DFT results

Crystal, Symmetry, Theory, Calculated band gap [eV]
CaMg2BiN, P4/mmm, DFT-HSE06, 0.1
MnNi4Al3, R-3m, DFT-r2SCAN, 0.0
Ba2InSbO, P21/m, DFT-HSE06, 0.5
LaTiTe3, C2/m, DFT-HSE06, 0.0
CaCuSeF, P4/nmm, DFT-HSE06, 2.5
PdBr3F, C2/m, DFT-HSE06, 0.0
PdPtSb2, P-3m1, DFT-r2SCAN, 0.0
MgHfPd4Zn2, P4/mmm, DFT-r2SCAN, 0.0